Computed values

Within hybrid DFT (HSE06), the Hf-V compound HfV3 [Fm-3m] is found to have a volume per atom of 15 Å³/atom.
Within AM05, spinel CdGa2O4 [Fd-3m] is found to have a volume per atom of 12 Å³/atom.
the lanthanum silver gold silicide La2Ag3AuSi4 [C222] (at 3 GPa) was studied in PET-MAD-S 1.6 (machine-learned potential), where its volume per atom equals 19 Å³/atom.
the Ba-Mg-Al compound Ba4MgAl [P4/mmm] was studied in SevenNet-0 (machine-learned potential), where its volume per atom equals 48 Å³/atom.
the Hf-Ga-Al compound HfGaAl [P-6m2] was studied in DFT (PBEsol), where its volume per atom equals 17 Å³/atom.
the magnesium zinc indium oxide MgZn2In2O6 [R3m] was studied in SevenNet-l3i5 (machine-learned potential), where its volume per atom equals 13 Å³/atom.
the zirconium tungsten nitride ZrW2N3 [Cm] was studied in DFT (PBEsol), where its volume per atom equals 11 Å³/atom.
Within MACE-MPA-0 (machine-learned potential), NbCuAl [P63/mmc] is found to have a volume per atom of 15 Å³/atom.